First-principles data

Formula, Symmetry, Case, observed, Functional, ΔHf [eV per atom]
Mn4Ir3Al, "P4/mmm, tetragonal", -, -, r2SCAN meta-GGA, -0.53
Lu2Sc6CrN9, "R-3, rhombohedral", -, -, HSE06 hybrid DFT, -1.84
Mg2Bi, "I4/mmm, tetragonal", no spin, -, r²SCAN+rVV10, -0.22
PtIn2Te5, "R-3m, rhombohedral", -, -, HSE06+D3, -0.40
Cu2Ta2Se5, P21/m, -, -, r²SCAN+rVV10, -0.67
Cr4ZnGaC2, "P63/mmc, hexagonal", -, -, r2SCAN meta-GGA, -0.03
CuIrO3, "Cmmm, orthorhombic", -, -, r2SCAN meta-GGA, -0.74
Al2O3, "C2/m, monoclinic", -, "Al2O3 (α, R-3c): formation enthalpy -1675.7 kJ/mol", r2SCAN meta-GGA, -3.15
MnAl3N4, "P-4m2, tetragonal", -, -, r2SCAN meta-GGA, -1.26
CaZnUO5, P-1, -, -, r2SCAN meta-GGA, -2.94
ordered Zr0.5Ti0.5Mn2, "P63mc, hexagonal", -, -, r2SCAN meta-GGA, -0.14
half-Heusler LiCdP, F-43m, -, -, r2SCAN meta-GGA, -0.57
HgGe2Bi2, "P-3m1, trigonal", -, -, r²SCAN+rVV10, 0.18
Mn2Pd2H, Cmce, -, -, r2SCAN meta-GGA, -0.35
Cu3NbO4, I-42m, -, -, r2SCAN meta-GGA, -1.34
ZrO(C2O4), C2/c, -, -, HSE06+D3, -2.00